{"compound": "ScPd", "space_group": "Pm-3m, no. 221", "system": "Pd-site Au, 1 in 16", "method": "rMS-RPBEl", "average DOS within approximately ±0.4 eV of the Fermi level [states/eV per atom]": 0.635}
{"compound": "Ca2Bi2O7", "space_group": "Imma", "system": "Ge substituting for Bi (site 2 of 2), 1 in 8", "method": "HSE06", "computed largest energy gap near the Fermi level [eV]": 1.145, "computed HOMO-LUMO gap [eV]": 0.729, "total magnetic moment per cell [μB]": 1, "highest spin moment of any atom [μB]": 0.234}
{"compound": "hexagonal perovskite BaNiO3", "system": "O-site Br, 8.33% Br", "method": "HSE06", "computed largest energy gap near the Fermi level [eV]": 2.290, "computed HOMO-LUMO gap [eV]": 2.290, "total magnetic moment per cell [μB]": 1, "highest spin moment of any atom [μB]": 0.879}
{"compound": "α-Ga2O3", "space_group": "R-3c, no. 167", "system": "Ga-site Pd, 1 in 16", "method": "MACE-MPA-0+D3(BJ) (machine-learned potential)", "remark": "doubtful", "substitution energy E_sub [eV]": 4.64}
{"compound": "Cu3AsSe4", "space_group": "P-43m, no. 215", "system": "Se-site Sb, 1 in 16", "method": "r2SCAN", "average DOS within approximately ±0.4 eV of the Fermi level [states/eV per atom]": 0.452}
{"compound": "In6TeS2Se3", "space_group": "Cm, no. 8", "system": "ultrathin sheet, 1 layer", "method": "r2SCAN", "remark": "doubtful", "ionisation energy [eV]": 6.01}
{"compound": "ilmenite NiTiO3", "system": "Ti-site Hf, 1 in 8", "method": "HSE06", "remark": "not the ground state", "computed largest energy gap near the Fermi level [eV]": 4.094, "computed HOMO-LUMO gap [eV]": 4.094, "total magnetic moment per cell [μB]": 16, "highest spin moment of any atom [μB]": 1.742}
{"compound": "Gd2B3C2", "space_group": "Cmmm", "system": "(010) surface, 13.6 Å film", "method": "PBEsol+SOC", "surface energy γ [J m-2]": 3.38}
{"compound": "Hf3Zr2S6Se4", "space_group": "P3m1", "system": "neutral Se vacancy (site 3 of 4), 45-atom cell", "method": "r2SCAN+D3(BJ)-ATM", "total magnetic moment per cell [μB]": 1.957, "highest spin moment of any atom [μB]": 0.309}
{"compound": "ScAlO3 perovskite", "space_group": "Pnma, no. 62", "system": "O-site Br (site 1 of 2), 1 in 24", "method": "r2SCAN", "total magnetic moment per cell [μB]": 1}
{"compound": "Co4B3", "space_group": "C2/c, no. 15", "system": "neutral Co-on-B antisite (9-fold site), 42-atom cell", "method": "r2SCAN+rVV10", "average DOS within approximately ±0.4 eV of the Fermi level [states/eV per atom]": 0.653, "spin polarization P close to the Fermi level [%]": -45.19, "total magnetic moment per cell [μB]": 24.45, "highest spin moment of any atom [μB]": 1.496}
{"compound": "CoNi6Ge4", "space_group": "P3m1, no. 156", "system": "neutral Ge vacancy (next to 8 Ni), 33-atom cell", "method": "HSE06", "average DOS within approximately ±0.4 eV of the Fermi level [states/eV per atom]": 0.374}
{"compound": "In7P5Sb2", "space_group": "R3m, no. 160", "system": "neutral P vacancy (site 5 of 5), 42-atom cell", "method": "PBEsol", "remark": "doubtful: it relaxed to a cell whose proportions differ from the given one's by over 8%", "computed HOMO-LUMO gap [eV]": 0.000}
{"compound": "Mn2Ag2AlS6", "system": "thin (010)-oriented layer, about 10 Å thick (on the ordered crystal's own axes), with O for the outermost S", "method": "PBEsol", "work function φ [eV]": 5.59}
{"compound": "Cd3Zn4O7", "space_group": "Cm", "system": "Al substituting for Zn (site 4 of 4), 1 in 8", "method": "HSE06", "computed largest energy gap near the Fermi level [eV]": 1.405, "computed HOMO-LUMO gap [eV]": 0.000}
{"compound": "beta-MoGe2", "space_group": "I4/mmm, no. 139", "system": "Mo-site Nb, 1 in 9", "method": "PET-MAD-S 1.6 (machine-learned potential)", "substitution energy E_sub [eV]": -0.35}
{"compound": "monoclinic Ag2CO3", "system": "Ag-site Sn, 1 in 12", "method": "WC", "remark": "doubtful: it includes the strain energy of another functional's geometry", "substitution energy E_sub [eV]": -0.74}
{"compound": "Fr2AgAuCl6", "space_group": "I4/mmm, no. 139", "system": "(100)-oriented surface, 3.6 Å film", "method": "PET-MAD-S 1.6 (machine-learned potential)", "surface energy γ [J m-2]": 0.23}
{"compound": "Sr2CeO4", "space_group": "Pbam, no. 55", "system": "(100)-oriented surface, 15.2 Å film", "method": "r2SCAN", "ionisation energy [eV]": 5.18}
{"compound": "SnZnHg2S4", "space_group": "P-42m, no. 111", "method": "r2SCAN+rVV10", "remark": "doubtful: the gap is so narrow that the bands may be inverted", "CBM effective mass [m_0]": 0.43}
{"compound": "Hf3Ge2", "space_group": "P4/mbm, no. 127", "system": "Hf-site Li (4-fold site), 1 in 18", "method": "PBEsol", "substitution energy E_sub [eV]": 1.19}
{"compound": "Cu7BiO12", "space_group": "Im-3", "system": "neutral C interstitial, 40-atom cell", "method": "HSE06", "average DOS within approximately ±0.4 eV of the Fermi level [states/eV per atom]": 0.183}
{"compound": "ilmenite-type MgGeO3", "system": "(10-11)-oriented surface, 16.4 Å film", "method": "vdW-DF-cx", "ionisation energy [eV]": 6.01}
{"compound": "In2GaN3", "space_group": "R3, no. 146", "system": "neutral In vacancy (site 1 of 2), 24-atom cell", "method": "LDA", "total magnetic moment per cell [μB]": 2.925, "highest spin moment of any atom [μB]": 0.252}